First-principles data

Crystal, Space group, Theory, Crystal density [g/cm³], Formation energy ΔE_cp relative to the most competing phases [meV atom⁻¹], Cohesive energy per atom [eV per atom]
Bi2Sc3SbO12, "P2/c, #13", r²SCAN+rVV10, 6.55, 25, 5.35